1. (11-20) rhombohedral LaNiCuGa surface (space group R3m, #160), 6.3 Å thick: r2SCAN+rVV10 D(E) averaged from about 0.2 eV below to about 0.2 eV above E_F 0.755 states/eV per atom
2. (110) Heusler Co2MnGa surface, 6.0 Å thick: vdW-DF-cx D(E) averaged from about 0.2 eV below to about 0.2 eV above E_F 1.018 states/eV per atom, spin polarization around the Fermi energy 5.23 %, maximum atom-resolved spin moment 3.187 μ_B
3. Sr4Cu2Al3 (space group C2/m): PBEsol D(E) averaged from about 0.2 eV below to about 0.2 eV above E_F 0.672 states/eV per atom, polycrystalline shear modulus in the Voigt-Reuss-Hill approximation 17.81 GPa, Hill-averaged Young's modulus 44.95 GPa, VRH Poisson's ratio 0.262, longitudinal wave velocity of the polycrystalline aggregate 3.818 km s⁻¹, S-wave velocity of the polycrystalline material 2.169 km s⁻¹
4. (100) orthorhombic TaNiSi surface (space group Pnma, #62), 6.2 Å thick: HSE06 D(E) averaged from about 0.2 eV below to about 0.2 eV above E_F 0.702 states/eV per atom
5. (110) tetragonal Au8Ge surface (space group I4/mmm, #139), 18.5 Å thick: LDA D(E) averaged from about 0.2 eV below to about 0.2 eV above E_F 0.349 states/eV per atom
6. Sc4RhGa3, thin film exposing the (110) face, thickness ≈ 9 Å, Al substituted for the outermost Ga: PBEsol D(E) averaged from about 0.2 eV below to about 0.2 eV above E_F 0.686 states/eV per atom
7. (010) orthorhombic Mg5VRh6 surface (space group Cmmm, #65), 12.9 Å thick: rev-vdW-DF2 D(E) averaged from about 0.2 eV below to about 0.2 eV above E_F 0.471 states/eV per atom
8. (110) tetragonal ScAg4 surface (space group I4/m, #87), 9.2 Å thick: PBEsol D(E) averaged from about 0.2 eV below to about 0.2 eV above E_F 0.592 states/eV per atom
9. SrMgGa4 (space group P6/mmm): PBEsol D(E) averaged from about 0.2 eV below to about 0.2 eV above E_F 0.450 states/eV per atom
10. (010) monoclinic Ni3Cu surface (space group C2/m, #12), 4.9 Å thick: r²SCAN D(E) averaged from about 0.2 eV below to about 0.2 eV above E_F 0.789 states/eV per atom, spin polarization around the Fermi energy -54.08 %, maximum atom-resolved spin moment 0.892 μ_B
11. (11-20) rhombohedral Au2In2SnBi surface (space group R3m, #160), 4.6 Å thick: PBEsol D(E) averaged from about 0.2 eV below to about 0.2 eV above E_F 0.471 states/eV per atom
12. La5PSe4 (space group I4/mmm), (100) surface, 8.5 Å film: r2SCAN+rVV10 D(E) averaged from about 0.2 eV below to about 0.2 eV above E_F 0.589 states/eV per atom